1. the gas-phase dissociative electron attachment e⁻ + SnCl4 → SnCl3 + Cl⁻: CCSD(T)//ωB97X-D3(BJ) (remark: not checked against measurements) reaction threshold energy from thermochemistry at 0 K 0.07 eV
2. In-Zn-O in the amorphous phase (In:Zn at. ratio 2:1), O atom (neighbours Zn at 2.05 Å (which has 4 O), In at 2.10 Å (5 O), In at 2.30 Å (6 O), In at 2.35 Å (6 O); 3.59 Å from the defect) at interstitial H (charge -1; as H on metal; nearest metals Zn at 1.6 Å, Zn at 1.7 Å, In at 3.0 Å, Zn at 3.3 Å and In at 3.4 Å): r2SCAN meta-GGA (remark: not checked against measurements; a learned potential made the glass; usually not the lowest form at this charge; without the cell's charged background, about 0.2 eV higher per unit of positive charge; with the core hole its sign may differ) initial-state ΔBE(O 1s) vs. the O mean in the defect-free film 0.22 eV, defect-induced initial-state shift in the O 1s binding energy of the same atom 0.18 eV
3. In-Ga-O in the amorphous phase (In:Ga at. ratio 1:2), O atom (bonded to 2 In and 1 Ga; 3.35 Å from the defect) at an O vacancy holding two H (charge 0; as two H on metals; the missing O was bonded to 1 In and 2 Ga; nearest metals Ga at 1.9 Å, In at 2.4 Å, In at 3.1 Å, Ga at 3.3 Å and Ga at 3.4 Å): r2SCAN meta-GGA (remark: not checked against measurements; a learned potential made the glass; includes a lasting rearrangement of the glass; with the core hole its sign may differ) initial-state ΔBE(O 1s) vs. the O mean in the defect-free film -0.55 eV, defect-induced initial-state shift in the O 1s binding energy of the same atom -0.11 eV
4. NH2NH adsorbed on Mo(110) precovered with 2.3 (Cp) per nm², 1.75 nm² cell: optB88-vdW//rev-vdW-DF2 (remark: the same calculation in rev-vdW-DF2 missed its lab check on clean surfaces; the clean surface's cell may differ in width) adsorption energy difference from the bare surface (positive if weaker) 0.25 eV
5. HCO on the mixed hafnium/nitrogen-terminated HfN (100) surface: rev-vdW-DF2 (remark: the program warned about an electronic state) Bader charge on the adsorbate (net) -0.94 e, adsorbate-induced work function change, one adsorbate per 1.03 nm² 0.37 eV, highest-frequency harmonic mode of the adsorbate 2779 1/cm
6. SiF2 on low-cristobalite SiO2(101) with OSiMe3 and OH densities of 2.4 and 2.4 per nm², respectively, non-dissociative adsorption, θ = 0.61 nm⁻²: RPBE-D3//r2SCAN+rVV10 (remark: not checked against measurements; distant slab atoms move, so it may depend on the cell's size; one of several forms of this termination; at best metastable, as a reacted form is lower in r2SCAN+rVV10) adsorption energy E_ads (negative = exothermic) -0.40 eV
7. otherwise H-saturated Ge(001)(2×1), reaction SiH3CH3(g) → SiH2CH3* + H* (dissociative adsorption) at the two atoms of one dimer (bare Ge and bare Ge), cell cross-section 2.56 nm² parallel to the surface: HSE06-D3(BJ)//r2SCAN+rVV10 with a ωB97M-V cluster correction (remark: not checked against measurements) precursor-state adsorption energy before reaction (negative = bound) -0.57 eV, reaction energy ΔE, separated reactants → product -1.83 eV
8. CuAl2 in I4/mcm, F-O pair (interstitial F and interstitial O), θ phase structure, 96-site supercell: PBEsol on rescaled r2SCAN geometries (remark: not checked against measurements) binding energy (most stable structure identified, positive for attraction and negative for repulsion) 0.288 eV
9. HfO2 in the polar orthorhombic Pca2_1 structure with La replacing 3.12% and Al replacing 3.12% of the cations, charge-balanced by vacancies on 1.56% of the O sites, no applied stress, one quasirandom Hf30LaAlO63 supercell, single-domain homogeneous reversal, Pbcm-mediated, O crossing from one side of the cation planes to the other: r2SCAN meta-GGA (remark: not checked against measurements) switching barrier Eb 164.1 meV per formula unit, energy difference between the reversed and initial states at fixed dopant positions 1.4 meV per formula unit, switched charge density along c divided by two (Ps) 69.3 μC/cm²
10. ordered Ge0.25Si0.75 in P-4m2, tungsten in an interstitial position, chemically ordered alloy: HSE06 hybrid DFT shortest W–Si separation, defect charge +1 2.43 Å, shortest W–Si separation, defect charge 0 2.42 Å
11. reaction Ta((CH3)3CN)(N(CH3)2)3(NH3)* → Ta((CH3)3CN)(N(CH3)2)3* + NH3* on N-terminated ε-TaN(10-11): RPBE//rev-vdW-DF2 (remark: this method puts whole depositions too far uphill) ΔrE for separately adsorbed species -1.78 eV
12. am-InGaZnO4, O atom (bonded to 2 In and 1 Zn; 3.11 Å from the defect) at interstitial H (charge +1; as a hydroxyl; nearest metals Zn at 2.4 Å, Zn at 2.5 Å, Zn at 2.5 Å, In at 2.7 Å and Ga at 2.9 Å): r2SCAN meta-GGA (remark: such values missed their lab check; a learned potential made the glass) ¹⁷O C_Q 5.03 MHz, asymmetry ηQ of the quadrupole coupling tensor 0.29
13. phosphosilicate glass (PSG) with P:Si = 1:8 (Si32P4O74 model), reaction Si-O + NH3 → Si-NH2 + H-O of one molecule with one Si-O bond, single typical site: bond length 1.62 Å, Si under attack with 4 O neighbors, departing O with 2 Si neighbors and a bond angle of 131°: r2SCAN on r2SCAN+rVV10 geometries (remark: the same calculation in r2SCAN+rVV10 missed its lab check on reaction energies; the glass is a bond-switching model) energy of reaction from the separated gas molecule and glass, negative when energetically favored 1.19 eV
14. F-doped amorphous In-Ga-O (one F_O, In:Ga = 1:1), O site with d(O–Ga) = 1.84 Å and d(O–In) = 2.02, 2.21 Å in the defect-free cell, εF at CBM, μ = ½E(F2) and ½E(O2): DD-PBE0 (remark: a learned potential made the glass; not checked against measurements; one site in one model) ΔEf (charge +1) -0.52 eV, ΔEf (charge -1) -0.03 eV
15. Al(acac) adsorbed on Al/Sc-terminated Al3Sc(111), acac: acetylacetonate: rev-vdW-DF2 shortest bond from adsorbate Al to surface Al 2.58 Å, minimum adsorbate–surface Al–Sc distance 2.98 Å, minimum adsorbate–surface O–Sc distance 2.31 Å, length of the longest C-C bond within the adsorbed species 1.49 Å, longest intra-adsorbate Al-O bond length 1.90 Å, longest intra-adsorbate C-O bond length 1.32 Å
16. P21/c Hf0.5Zr0.5O2 with 6.25% of the cations replaced by Sm, charge-balanced by O vacancies at 1.56% site concentration, cell and ions relaxed to zero stress, single Hf15Zr15Sm2O63 SQS cell: DFT-LDA (remark: not checked against measurements) total energy relative to the ferroelectric orthorhombic phase (Pca21) -26.2 meV per formula unit
17. non-crystalline In–Ga–Zn oxide with [In]:[Ga]:[Zn] = 1:1:2, H atom (of a hydroxyl; nearest O at 0.981 and 1.95 Å; its O has Ga at 1.88 Å (which has 4 O), Zn at 2.04 Å (4 O)) at interstitial H (charge +1; as a hydroxyl; nearest metals Ga at 2.3 Å, Zn at 2.4 Å, Ga at 2.7 Å, Zn at 2.9 Å and Ga at 3.6 Å): HSE06 on r2SCAN geometries (remark: such values missed their lab check, which had only other elements; a learned potential made the glass) nuclear quadrupole coupling constant C_Q of ²H 0.248 MHz, asymmetry ηQ of the quadrupole coupling tensor 0.13
18. the gas-phase ion-pair formation e⁻ + GeBrI2 → GeI2⁺ + Br⁻ + e⁻: PBE0-D3(BJ)//ωB97X-D3(BJ) (remark: not checked against measurements) reaction threshold energy from thermochemistry at 0 K 7.38 eV
19. oxygen vacancy near the Al2O3/Al0.25Ga0.75N(0001) interface, interface 2, Al0.25Ga0.75N (000-1) (N face)/amorphous Al2O3, d = 4.7 Å into the Al2O3, site bonded to 3 Al atoms: TASK (remark: one site in one model; the same calculation in HSE06 missed its lab check) (+1/0) charge transition level above the VBM of Al0.25Ga0.75N 2.70 eV
20. freestanding rutile-type TiO2 (P42/mnm) nanosheet with (110) faces and a thickness of 4 cation layers, uncovered surfaces: r2SCAN on r2SCAN+rVV10 geometries (remark: not checked against measurements) surface energy (mean of both faces) 0.60 J/m2, abs. face-to-face vacuum-level offset 0.00 eV
21. tantalum heminitride in P-31m, V_N–F complex, most stable N vacancy site, F with 4 Ta and 2 N neighbors: r2SCAN+rVV10 on rescaled r2SCAN geometries (remark: not checked against measurements; includes the vacancy's move to another kind of site) ZPE-uncorrected E_bind(F_i–vacancy) with attraction taken as positive 0.89 eV, trapping energy of interstitial fluorine at the vacancy (positive if trapping is favourable, including r2SCAN zero-point energy) 0.89 eV
22. (10-14) facet of MnCl2, reaction Mn(NH3)* + 2 Cl* → Mn vacancy + MnCl2(NH3)(g) at a top Mn atom (originally bonded to 5 Cl), simulation cell with a 1.58 nm² cross-section parallel to the surface: HSE06-D3(BJ)//r2SCAN+rVV10 (remark: not checked against measurements) energy cost of releasing the etch product from the surface into the gas phase 2.99 eV
23. gallium mononitride, manganese in an interstitial position: HSE06 hybrid DFT (remark: a lower state may be missing; this method missed its lab check on levels) ZPL position for hole capture by a center of charge +1 2.61 eV, relaxation energy for hole capture in charge state +1 1.71 eV, average phonon energy ⟨ħω⟩ for hole trapping at a defect of charge +1 39 meV, lower bound on the HR factor for hole capture at charge +1 43.4, classical barrier for nonradiative hole capture in charge state +1 0.12 eV, luminescence peak if a centre of charge +1 captures a hole radiatively 0.89 eV
24. bare Ru(0001), RuO4 adsorbed on a full inhibitor layer of pyridine (bound by pyridine → pyridine*; 2.5 per nm²), less one molecule per cell,, 1.57 nm² cell: transition-state theory on optB88-vdW//r2SCAN+rVV10 (remark: not checked against measurements; with estimated vibrations) Arrhenius activation energy of molecular desorption at 250 °C 4.21 eV, lg(k_des/s⁻¹), molecular desorption, T = 150 °C -32.4, lg(k_des/s⁻¹), molecular desorption, T = 250 °C -22.8, lg(k_des/s⁻¹), molecular desorption, T = 350 °C -16.3